Computed values

Ba$_{3}$Pd$_{4}$P$_{4}$ (space group Pmmm, no. 47) by r²SCAN → wavelength at the reflectance minimum 620 nm, reflectance at the dip 32 %